Simulation summary

We ran optB88-vdW on Mg4CdGeS4Te2 (space group Cm) (remark: doubtful: it includes the strain energy of another functional's geometry) and found that its energy relative to the composition-weighted average of Mg₂CdS₂Te and Mg₂GeS₂Te in their P3m1 forms is -6.076 meV per atom.